First-principles data

- ZrVN2 [P4/mmm]: PET-OMat-S (machine-learned potential) (remark: without LO-TO splitting) highest Γ-point phonon frequency 545 cm-1